First-principles data

Crystal  Theory  Remark  Result
gas-phase reaction ZnClBr → ZnCl + Br  ωB97M-V//PBE0-D3(BJ)  -  bond dissociation enthalpy at 298 K 369.2 kJ/mol; Gibbs energy of reaction at 298 K and 1 bar 331 kJ/mol; Gibbs energy of reaction at 500 K and 1 bar 304 kJ/mol; Gibbs energy of reaction at 700 K and 1 bar 277 kJ/mol
the gas-phase reaction Zn(SH)2 → Zn(SH) + SH  ωB97M-V//PBE0-D3(BJ)  not checked against measurements  bond dissociation enthalpy at 298 K 351.3 kJ/mol; Gibbs energy of reaction at 298 K and 1 bar 308 kJ/mol; Gibbs energy of reaction at 500 K and 1 bar 278 kJ/mol; Gibbs energy of reaction at 700 K and 1 bar 248 kJ/mol
gas-phase reaction Zr(NEt2)(OMe)3 → Zr(NEt2)(OMe)2 + OMe  ωB97M(2)//PBE0-D3(BJ)  not checked against measurements  bond dissociation enthalpy at 298 K 468.9 kJ/mol
gas-phase reaction GeH3(NEt2) → GeH3 + NEt2  ωB97M-V//PBE0-D3(BJ)  not checked against measurements  bond dissociation enthalpy at 298 K 285.3 kJ/mol; Gibbs energy of reaction at 298 K and 1 bar 235 kJ/mol; Gibbs energy of reaction at 500 K and 1 bar 200 kJ/mol; Gibbs energy of reaction at 700 K and 1 bar 166 kJ/mol